Simulation summary

When a nonpolar o-phase (Pbcn) ZrO2 (010) film with 6 layers of metal ions and vacuum on both sides (indexed with a = 5.0 Å, b = 5.6 Å, c = 5.2 Å, coverage of 2 H2O per 26 Å² on each surface) is calculated with LDA on r2SCAN+rVV10 geometries (remark: the same calculation in r2SCAN+rVV10 missed its lab check; the Pbcn crystal isn't quite a minimum; the bare film is only metastable; it may have no barrier to the lower form; only metastable), the ΔE per adsorbed H2O with respect to the clean film (negative when adsorption is favored) is -2.469 eV.